Simulation summary

Pt2SiGe [Pmc21] by r²SCAN+SOC (remark: doubtful: it includes the strain energy of another functional's geometry) => alloy formation enthalpy from the Pnma parent compounds PtSi and PtGe 14.77 meV per atom